Calculated properties

compound	symmetry	case	method	remark	result
the gas-phase dissociative ionization e⁻ + SnCl3Br → SnCl2Br⁺ + Cl + 2 e⁻	-	-	ωB97M-V//ωB97X-D3(BJ)	not checked against measurements	thermochemical threshold energy at 0 K 12.05 eV
zinc-blende AlP	F-43m	interstitial Ni, with the pure elements as reservoirs	HSE	a lower state may be missing; a hybrid suits this metal reservoir poorly; not checked against measurements	formation energy with Fermi level in mid gap 0.75 eV; most stable charge with Fermi level in mid gap 0.00 e; formation energy with Fermi level at valence band top (charge +1) -0.34 eV; formation energy with Fermi level at valence band top (charge 0) 0.75 eV
V_O near the a-Al2O3/a-InGaZn4O7 interface	-	at a depth of 6.7 Å in amorphous InGaZn4O7 from interface 2, with 1 Ga, 1 In and 1 Zn nearest neighbors	TASK	one site in one model; a metastable level in HSE06; the glass itself may hold the carrier; the same calculation in HSE06 missed its lab check	transition level above valence band of amorphous InGaZn4O7 (+1/0) 0.37 eV
adsorbed SiHF3 on W(110)	-	-	optB88-vdW//rev-vdW-DF2	the same calculation in rev-vdW-DF2 missed its lab check; some starts fell apart, so it may be short-lived	adsorption energy (negative if bound) -0.28 eV; formation energy (against HF(g), SiH4(g) and H2(g)) -4.35 eV
beta-silicon nitride	P63/m	C–O complex (C_{Si}–O_{N}), energetically preferred configuration in each charge state	HSE	the supercell may bias an open shell's anisotropy; not checked against measurements	transition level above the valence band top at a hydrostatic volume change of -1.5% (+1/0) 3.267 eV; transition level above the valence band top at a hydrostatic volume change of +1.5% (+1/0) 3.239 eV; transition level above the valence band top at -2% biaxial strain in the (001) plane (+1/0) 3.245 eV; transition level above the valence band top at +2% biaxial strain in the (001) plane (+1/0) 3.254 eV; transition level above the valence band top at -1% strain under uniaxial stress along [100] in the most favourable orientation (+1/0) 3.247 eV; transition level above the valence band top at +1% strain under uniaxial stress along [100] in the most favourable orientation (+1/0) 3.235 eV
gaseous AlH(iPr)	-	name: hydrido(isopropyl)aluminium	ωB97M-V//ωB97X-D3(BJ)	not checked against measurements	vertical ionization energy 7.01 eV; vertical electron affinity 0.71 eV; adiabatic electron affinity 1.09 eV; anion vertical detachment energy 1.31 eV
the reaction H2O* + F* → HF* + OH* on Si-terminated tetragonal WSi2(112)	-	-	optB88-vdW//rev-vdW-DF2	not checked against measurements	reaction energy (each species adsorbed separately) 0.54 eV
Mo	Im-3m	Hf on Mo's site at the top of the slip by 1/2[1-11] on (110)	PBEsol on r2SCAN geometries	not checked against measurements	segregation energy (on the site nearest the fault plane, negative if bound) -0.153 eV
In-Ga-O in the amorphous phase (In:Ga at. ratio 1:2)	-	O atom (neighbours Ga at 1.87 Å (which has 4 O), Ga at 1.98 Å (3 O), Ga at 2.04 Å (5 O), In at 2.40 Å (6 O); 2.9 Å from the defect) at an O vacancy (charge +1; the missing O was bonded to 3 Ga; nearest metals Ga at 1.8 Å, Ga at 2.3 Å, Ga at 2.7 Å, Ga at 2.9 Å and Ga at 3.0 Å)	HSE06 on r2SCAN geometries	not checked against measurements; a learned potential made the glass; it may ionize in a larger cell; this form is never the stable one in HSE06	isotropic ¹⁷O hyperfine coupling -106 MHz; principal ¹⁷O hyperfine value (smallest in size) -98.0 MHz; principal ¹⁷O hyperfine value (middle in size) -98.0 MHz; principal ¹⁷O hyperfine value (largest in size) -122 MHz
a Si dangling bond (backed by two N and one O) near the interface of Si4O5N2 on Si(001)	-	1.9 Å into the amorphous Si4O5N2 from interface 1, total charge 0, reaction: Si-H + HF → Si-F + H2	r²SCAN	one path at one site in one model; not checked against measurements	energy of the initial state relative to the neutral passivated site alone and HF in the gas -0.36 eV; energy of the transition state relative to the neutral passivated site alone and HF in the gas 1.26 eV; energy of the final state relative to the neutral passivated site alone and HF in the gas -1.42 eV; reaction energy from separated reactants to separated products -1.39 eV
4H-silicon carbide	-	Al–O complex (Al_{Si}–O_{i}), 4H polytype, charge 0, spin 1/2, on the quasi-cubic site of Si, about Cs symmetry, nucleus: Si with 4 C at 1.87 to 1.89 Å, 4.48 Å from the atom with the most spin, mean of 2 alike	HSE	the isotropic part lacks core polarization	isotropic ²⁹Si hyperfine coupling a -10.2 MHz; axial ²⁹Si hyperfine coupling b (A∥ = a + 2b) -1.43 MHz
amorphous In-Zn oxide (In:Zn = 1:2)	-	In atom (bonded to 6 O at 2.11 to 2.41 Å), defect-free, quenched sample 2	LAK on r2SCAN geometries	such values missed their lab check, which had only other elements; a learned potential made the glass	quadrupole coupling C_Q of ¹¹⁵In -217 MHz
gas-phase dissociative attachment (e + GeH2(SiH3) → SiH3 + GeH2⁻)	-	-	ωB97M-V//ωB97X-D3(BJ)	not checked against measurements	thermochemical threshold energy at 0 K 1.01 eV
formation of MoO2I and SiCl3I from MoO2I2 and SiCl3 via gas-phase abstraction	-	-	ωB97M-V//ωB97X-D3(BJ)	this method missed its lab check on transition metals' reaction enthalpies	reaction enthalpy at 298 K -43.8 kJ/mol; Gibbs energy of reaction at 100 °C and 1 bar -47.4 kJ/mol; Gibbs energy of reaction at 200 °C and 1 bar -48.3 kJ/mol; Gibbs energy of reaction at 300 °C and 1 bar -49.2 kJ/mol; Gibbs energy of reaction at 400 °C and 1 bar -50.1 kJ/mol
substitutional C on one Si site 4.1 Å below the Si-terminated NbSi2(10-12) surface	-	-	rev-vdW-DF2	this method missed its lab check on pure metals	substitution energy (C taken from gaseous CH4 minus 2 H2, Si returned to solid Si) 4.17 eV
the reaction Al(Me-amd)(CH3)* → Al(Me-amd)* + CH3* on Ru(10-15)	-	Me-amd: N,N'-dimethylacetamidinate	RPBE//rev-vdW-DF2	the top lies below the separated reactants or products	activation barrier from the adsorbed reactant -0.02 eV